Simulation summary

Compound  Symmetry  Method  Result
TiCuSi  Pnma  r²SCAN  ε_2 at 3 eV excluding the intraband (Drude) term 13; ε_2 at 5 eV excluding the intraband (Drude) term 11
DyB2C2  P4/mbm  r²SCAN  ε_2 at 0.5 eV excluding the intraband (Drude) term 16; ε_2 at 0.75 eV excluding the intraband (Drude) term 15; ε_2 at 1 eV excluding the intraband (Drude) term 4.8; ε_2 at 1.25 eV excluding the intraband (Drude) term 2.3; ε_2 at 1.5 eV excluding the intraband (Drude) term 1.3; ε_2 at 2 eV excluding the intraband (Drude) term 5.6
Zr2Ru5AlSi2  P4/mbm  r²SCAN  ε_2 at 0.5 eV excluding the intraband (Drude) term 22; ε_2 at 0.75 eV excluding the intraband (Drude) term 9.5; ε_2 at 1 eV excluding the intraband (Drude) term 9.5; ε_2 at 1.25 eV excluding the intraband (Drude) term 15; ε_2 at 1.5 eV excluding the intraband (Drude) term 23; ε_2 at 2 eV excluding the intraband (Drude) term 24
Ti2PdP2  P63/mmc  r²SCAN  ε_2 at 3 eV excluding the intraband (Drude) term 12; ε_2 at 5 eV excluding the intraband (Drude) term 8.4
CdZnAsBr  R3m  r²SCAN+rVV10  ε_2 at 3 eV excluding the intraband (Drude) term 3.2; ε_2 at 5 eV excluding the intraband (Drude) term 5.6
SrRh3Si2  Imma  r²SCAN  ε_2 at 3 eV excluding the intraband (Drude) term 9.1; ε_2 at 5 eV excluding the intraband (Drude) term 6.9
Pd2Ag5Au2  P-1  r²SCAN  ε_2 at 3 eV excluding the intraband (Drude) term 7.7; ε_2 at 5 eV excluding the intraband (Drude) term 4.3
LaAgIn  P-62m  r²SCAN  ε_2 at 0.5 eV excluding the intraband (Drude) term 46; ε_2 at 0.75 eV excluding the intraband (Drude) term 40; ε_2 at 1 eV excluding the intraband (Drude) term 40; ε_2 at 1.25 eV excluding the intraband (Drude) term 37; ε_2 at 1.5 eV excluding the intraband (Drude) term 24; ε_2 at 2 eV excluding the intraband (Drude) term 24
La3AgAl3Si2  P-62m  r²SCAN  ε_2 at 3 eV excluding the intraband (Drude) term 17; ε_2 at 5 eV excluding the intraband (Drude) term 7.2
LaAg2In  P63/mmc  r²SCAN  ε_2 at 3 eV excluding the intraband (Drude) term 10; ε_2 at 5 eV excluding the intraband (Drude) term 7.6
CoNi  Pnma  r²SCAN  ε_2 at 0.5 eV excluding the intraband (Drude) term 28; ε_2 at 0.75 eV excluding the intraband (Drude) term 36; ε_2 at 1 eV excluding the intraband (Drude) term 35; ε_2 at 1.25 eV excluding the intraband (Drude) term 41; ε_2 at 1.5 eV excluding the intraband (Drude) term 43; ε_2 at 2 eV excluding the intraband (Drude) term 29
MgZr2TaN4  P2/m  r²SCAN  ε_2 at 0.5 eV excluding the intraband (Drude) term 23; ε_2 at 0.75 eV excluding the intraband (Drude) term 20; ε_2 at 1 eV excluding the intraband (Drude) term 14; ε_2 at 1.25 eV excluding the intraband (Drude) term 11; ε_2 at 1.5 eV excluding the intraband (Drude) term 12; ε_2 at 2 eV excluding the intraband (Drude) term 4.4